Simulation summary

[r²SCAN+rVV10] P6/mmm YCu5(10-10)/Cmce KO(111) interface (remark: this method failed a lab check: work of separation): interfacial work of separation = 2.55 J/m²